Calculations on [Al(H3SiO4)(H2O)5]²⁺(aq) (octahedral, singlet, ligand bound by 1 O, protonated at O ×3; ligand, in any protonation state: silicate) with ωB97M-V/SMD//B3LYP-D4 with no outer waters yield a highest occupied molecular orbital (HOMO) energy of -11.387 eV, an ε_LUMO (orbital may be diffuse) of 0.267 eV, a continuum-model energy of solvation of -917.4 kJ mol⁻¹ and a dipole moment (origin at the center of mass) of 15.57 D.
With ωB97M-V/SMD//B3LYP-D4 with no outer waters, we obtain for aqueous [Ru(C2H7NO)(H2O)4]²⁺ (octahedral, singlet, ligand bound by 1 alcohol OH and 1 amine N, protonated at coordinated alcohol O; ligand, in any protonation state: ethanolamine) a highest occupied molecular orbital (HOMO) energy of -8.196 eV, an ε_LUMO (orbital may be diffuse) of 0.422 eV, a continuum-model energy of solvation of -848.3 kJ mol⁻¹ and a dipole moment (origin at the center of mass) of 3.40 D.
With ωB97M-V/SMD//B3LYP-D4 with no outer waters, we obtain for [Ba(H3SiO4)(H2O)7]+ in aqueous media (dodecahedral, singlet, ligand bound by 1 OH, protonated at O ×2 and coordinated O; ligand, in any protonation state: silicate) a highest occupied molecular orbital (HOMO) energy of -10.383 eV, an ε_LUMO (orbital may be diffuse) of 0.257 eV, a continuum-model energy of solvation of -373.5 kJ mol⁻¹ and a dipole moment (origin at the center of mass) of 17.32 D.
With ωB97M-V/SMD//B3LYP-D4 with no outer waters, we obtain for [CoCl2(H2O)4]+ in aqueous media (oct., spin mult. 1) (remark: a closed shell was kept, though an open one is lower) a highest occupied molecular orbital (HOMO) energy of -10.670 eV, an ε_LUMO (orbital may be diffuse) of -1.520 eV, a continuum-model energy of solvation of -345.7 kJ mol⁻¹ and a dipole moment (origin at the center of mass) of 3.81 D.
Calculations on aqueous [CrCl5(H2O)]²⁻ (octahedral, quartet) with ωB97M-V/SMD//B3LYP-D4 with no outer waters yield a highest occupied molecular orbital (HOMO) energy of -8.892 eV, an ε_LUMO (orbital may be diffuse) of 0.014 eV, a continuum-model energy of solvation of -722.8 kJ mol⁻¹ and a dipole moment (origin at the center of mass) of 7.17 D.
With ωB97M-V/SMD//B3LYP-D4 with no outer waters, we obtain for the singly charged NCS anion in the aqueous phase (singlet; ligand, in any protonation state: thiocyanate) a highest occupied molecular orbital (HOMO) energy of -8.146 eV, an ε_LUMO (orbital may be diffuse) of 1.090 eV, a continuum-model energy of solvation of -224.2 kJ mol⁻¹ and a dipole moment (origin at the center of mass) of 2.58 D.
Calculations on [Sr(C6H5O7)(H2O)5]⁻ dissolved in water (dodecahedral, singlet, ligand bound by 1 alcohol OH and 2 carboxyl O, protonated at coordinated alcohol O; ligand, in any protonation state: citrate) with ωB97M-V/SMD//B3LYP-D4 with no outer waters yield a highest occupied molecular orbital (HOMO) energy of -9.366 eV, an ε_LUMO (orbital may be diffuse) of 0.437 eV, a continuum-model energy of solvation of -625.9 kJ mol⁻¹ and a dipole moment (origin at the center of mass) of 40.91 D.
Calculations on [SnCl(H2O)5]³⁺ in aqueous solution (oct., spin mult. 1) with ωB97M-V/SMD//B3LYP-D4 with no outer waters yield a highest occupied molecular orbital (HOMO) energy of -12.263 eV, an ε_LUMO (orbital may be diffuse) of -1.224 eV, a continuum-model energy of solvation of -2066.4 kJ mol⁻¹ and a dipole moment (origin at the center of mass) of 17.06 D.
Calculations on the Hf(HO2)(O2)(OH)3(H2O)²⁻ ion in water solution (distorted pentagonal bipyramidal, singlet, ligand bound by 3 O, protonated at O; ligand, in any protonation state: peroxide) with ωB97M-V/SMD//B3LYP-D4 with no outer waters yield a highest occupied molecular orbital (HOMO) energy of -8.416 eV, an ε_LUMO (orbital may be diffuse) of 0.911 eV, a continuum-model energy of solvation of -933.1 kJ mol⁻¹ and a dipole moment (origin at the center of mass) of 11.68 D.
Calculations on [Co(NH3)5(OH)]²⁺(aq) (oct., spin mult. 1) with ωB97M-V/SMD//B3LYP-D4 with no outer waters yield a highest occupied molecular orbital (HOMO) energy of -9.996 eV, an ε_LUMO (orbital may be diffuse) of 0.662 eV, a continuum-model energy of solvation of -903.9 kJ mol⁻¹ and a dipole moment (origin at the center of mass) of 9.25 D.
With ωB97M-V/SMD//B3LYP-D4 with no outer waters, we obtain for [Fe(NH3)3(H2O)3]²⁺(aq) (spin quintet, in an octahedral ligand field) a highest occupied molecular orbital (HOMO) energy of -8.558 eV, an ε_LUMO (orbital may be diffuse) of 0.477 eV, a continuum-model energy of solvation of -827.7 kJ mol⁻¹ and a dipole moment (origin at the center of mass) of 1.91 D.
With ωB97M-V/SMD//B3LYP-D4 with no outer waters, we obtain for [In(C6H12NO4)(H2O)3]²⁺(aq) (capped octahedral, singlet, ligand bound by 2 alcohol OH, 1 amine N and 1 carboxyl O, protonated at coordinated alcohol O ×2; ligand, in any protonation state: bicinate) a highest occupied molecular orbital (HOMO) energy of -10.260 eV, an ε_LUMO (orbital may be diffuse) of 0.084 eV, a continuum-model energy of solvation of -982.7 kJ mol⁻¹ and a dipole moment (origin at the center of mass) of 22.40 D.
Calculations on [Cu(HSO4)(H2O)3] in water (distorted seesaw, singlet, ligand bound by 1 sulfuryl O, protonated at sulfuryl O; ligand, in any protonation state: sulfate) with ωB97M-V/SMD//B3LYP-D4 with no outer waters yield a highest occupied molecular orbital (HOMO) energy of -8.599 eV, an ε_LUMO (orbital may be diffuse) of 0.476 eV, a continuum-model energy of solvation of -191.7 kJ mol⁻¹ and a dipole moment μ of 17.60 D.
Calculations on aqueous [Fe(CH3N5)(OH)2(H2O)3]⁺ (distorted octahedral, sextet, ligand bound by 1 ring N, protonated at ring N; ligand, in any protonation state: 5-aminotetrazolate) with ωB97M-V/SMD//B3LYP-D4 with no outer waters yield a highest occupied molecular orbital (HOMO) energy of -9.591 eV, an ε_LUMO (orbital may be diffuse) of -0.684 eV, a continuum-model energy of solvation of -322.0 kJ mol⁻¹ and a dipole moment (origin at the center of mass) of 8.02 D.
Calculations on [AuCl3(OH)]⁻ dissolved in water (square-planar configuration, multiplicity 1) with ωB97M-V/SMD//B3LYP-D4 with no outer waters yield a highest occupied molecular orbital (HOMO) energy of -10.134 eV, an ε_LUMO (orbital may be diffuse) of -1.544 eV, a continuum-model energy of solvation of -200.8 kJ mol⁻¹ and a dipole moment (origin at the center of mass) of 2.08 D.
Calculations on [RuOF5]⁻ dissolved in water (oct., spin mult. 1) with ωB97M-V/SMD//B3LYP-D4 with no outer waters (remark: a closed shell was kept, though an open one is lower) yield a highest occupied molecular orbital (HOMO) energy of -11.279 eV, an ε_LUMO (orbital may be diffuse) of -3.156 eV, a continuum-model energy of solvation of -219.7 kJ mol⁻¹ and a dipole moment (origin at the center of mass) of 4.79 D.